Simulation summary

Task: estimate the r²SCAN ΔSCF result for an O atom (bonded to 3 Al at 1.71 to 1.91 Å; 2.6 Å from the defect's centre; 5.3 Å into the amorphous Al2O3 from the electrode's outer plane) at an O vacancy (3.8 Å into the amorphous Al2O3 from the electrode's outer plane) in a stack of W(110)/a-Al2O3/W(110) stack with 6.2 extra O atoms per nm² (remark: atoms' shifts narrowly missed their lab check; one small model of the interface; the stack has a lower, rebuilt form; includes a wider rearrangement of the stack; a lower structure may be missing; the shift's zero is unsure by a few tenths of an eV).
Answer: core-level O 1s binding-energy shift (relative to the mean line 3 to 5.5 Å from the metal in the amorphous Al2O3 without the defect) 0.52 eV

Task: estimate the RPBE ΔSCF on r²SCAN+rVV10 geometries result for an O atom (in OH; bonded to H, and to 2 Pd of the surface; donating an H bond to O) of reacted H2O2 (split into 2 × OH (on Pd)) on clean Pd(111) (adsorbate coverage of 0.95 per nm²) (remark: not checked against measurements; other products may be lower).
Answer: core-level O 1s binding-energy shift (relative to O bonded to H and O in gaseous H2O2, after adding the adsorbate-free surface's work function) -6.14 eV